DFT results

amorphous SiO₂ with a free OH density of 1.4 nm⁻², etch step (*O)2SiF2 + Cl2(g) → (*O)SiClF2 + *OCl (Cl2 breaking the Si-O back bond; once the site has reacted with 1 HF), at the Si that starts bonded to F at 1.58, F at 1.58, O at 1.59 and O at 1.61 Å, whose 1.61 Å bond breaks, 1.45 nm² cell by r2SCAN+rVV10 (remark: not checked against measurements; one patch of a glass that a learned potential made; one site of one small amorphous model; other bonds change too; the surface is metastable, as it has a lower form) → reaction energy (from the separated reactants to the product) 0.53 eV
reaction Ti(C6H6)* → Ti(cyclo[CCHCHCHCHCH])* + H* on Si/Ti-terminated C54-TiSi2(131) (axes a < b < c) by RPBE//rev-vdW-DF2 (remark: this method puts whole depositions too far uphill) → reaction energy (each species adsorbed separately) 0.64 eV
reaction Hf(CH3)2Cp2* + H* → Hf(CH3)Cp2* + CH4* on Hf/N-terminated HfN(100) by r2SCAN+rVV10//rev-vdW-DF2 (remark: this method puts whole depositions too far uphill; an adsorbed state has a lower form, perhaps behind a barrier) → reaction energy (each species adsorbed separately) -0.59 eV
reaction ScCp2Cl* + Si* → ScCp2* + SiCl* on Sc/Si-terminated ScSi(010) (axes c < a < b) by rev-vdW-DF2 (remark: this method puts whole depositions too far uphill; a bond is so stretched that an adsorbate may be little more than its pieces) → reaction energy (each species adsorbed separately) 1.07 eV
the reaction Al(N(CH3)3)* → Al* + N(CH3)3* on Al-terminated NiAl(100) by RPBE//rev-vdW-DF2 (remark: this method puts whole depositions too far uphill) → reaction energy (each species adsorbed separately) 0.32 eV
MoO₂Br* dissociation to MoOBr* and O* on Mo/Si-terminated t-MoSi₂(110) by rev-vdW-DF2 (remark: this method puts whole depositions too far uphill) → reaction energy (each species adsorbed separately) -0.22 eV
borosilicate glass (BSG) with 4 B atoms per 15 Si atoms (Si₃₀B₈O₇₂ cell), reaction Si-O + H2 → Si-H + H-O of one molecule with one Si-O bond, at one 1.62 Å bond picked as typical, with the attacked Si bonded to 4 O, and the leaving O to 2 Si at an angle of 136° to the bond by r2SCAN on r2SCAN+rVV10 geometries (remark: the same calculation in r2SCAN+rVV10 missed its lab check on reaction energies; the glass is a bond-switching model) → reaction energy (from the free gas and the empty glass, negative if favourable) 1.40 eV
otherwise H-terminated Si(001)-(2×1), reaction F* + H* → HF(g) (recombinative desorption) at facing atoms of two dimer rows (Si-F and Ge-H), 2.36 nm² cell by HSE06-D3(BJ)//r2SCAN+rVV10 with a ωB97M-V cluster correction (remark: not checked against measurements; a state with two lone dangling bonds may have a lower, spin-polarized form) → reaction energy (to the adsorbed products, before desorption) 3.04 eV
HF(a) + O(a) → OH(a) + F(a) on Pt(111) by RPBE//rev-vdW-DF2 (remark: not checked against measurements) → reaction energy (each species adsorbed separately) 0.63 eV
reaction Al(CH3CH(CH2)CH3)(N(CH3)2)* → Al(N(CH3)2)* + CH3CH(CH2)CH3* on Al-terminated D023-ZrAl3(110) by r2SCAN+rVV10//rev-vdW-DF2 (remark: this method puts whole depositions too far uphill) → reaction energy (each species adsorbed separately) 0.64 eV
splitting of Ir(CH₂CHCH₂)₂* into co-products Ir(CH₂CHCH₂)* and CH₂CHCH₂* on the (100) face of iridium by rev-vdW-DF2 (remark: this method puts whole depositions too far uphill) → reaction energy (each species adsorbed separately) -0.25 eV
reaction Al(N(CH3)2)(Cp)* → Al(Cp)* + N(CH3)2* on Al/Cu-terminated θ-CuAl2(101) by r2SCAN+rVV10//rev-vdW-DF2 (remark: this method puts whole depositions too far uphill) → reaction energy (each species adsorbed separately) 0.07 eV
Y₂O₃ (bixbyite), (111) surface, no adsorbates, ligand transfer O* + Hacnac → O-H* + acnac* (acnac = 4-iminopent-2-en-2-olate), which hands acnac to a top Y atom (originally bonded to 5 O), 1.94 nm² cell by RPBE//r2SCAN+rVV10 (remark: not checked against measurements; the ligand ends on another atom) → reaction energy (from the separated reactants to the product) -1.23 eV
slab of Ge(111) whose top-layer atoms are each capped with one H, etch step (*Ge)2GeH2 + H(g) → (*Ge)GeH3 + *Ge• (H• breaking the Ge-Ge back bond; once the site has reacted with 1 H2), 1.25 nm² cell by RPBE//r2SCAN+rVV10 (remark: not checked against measurements; includes the relief of any strain from the step before) → reaction energy (from the separated reactants to the product) -1.33 eV
(101̄4)-oriented NiCl₂ surface, ligand transfer Cl* + Zn(CH3)2 → CH3* + ZnCl(CH3), which hands CH3 to a top Ni atom (originally bonded to 5 Cl), 1.44 nm² cell by r2SCAN+rVV10 (remark: not checked against measurements; its electronic state is in doubt; the product has a lower form) → reaction energy (from the separated reactants to the separated products) 1.26 eV
reaction Al(hfac)I* → AlI* + hfac* on Al/Cu-terminated η2-CuAl(001) (axes b < c < a), hfac: hexafluoroacetylacetonate by optB88-vdW//rev-vdW-DF2 (remark: this method puts whole depositions too far uphill) → reaction energy (each species adsorbed separately) 0.83 eV
H₂* dissociation to 2 H* on IrAl(110) (Al/Ir termination, 8.8 CH₃/nm² precoverage), 1.02 nm² cell by r2SCAN+rVV10//rev-vdW-DF2 (remark: not checked against measurements) → reaction energy (each species adsorbed separately) -1.05 eV
the reaction Co(tmeda)* → Co(CH3N(CH2)CH2CH2N(CH3)CH3)* + H* on Co/Si-terminated CoSi2(110), tmeda: tetramethylethylenediamine by RPBE//rev-vdW-DF2 (remark: this method puts whole depositions too far uphill) → reaction energy (each species adsorbed separately) 0.19 eV
SiI₃CH₃* → CH₃* + SiI₃* on the Si-terminated ZrSi₂(021) surface (c < a < b) by rev-vdW-DF2 (remark: not checked against measurements) → reaction energy (each species adsorbed separately) -1.17 eV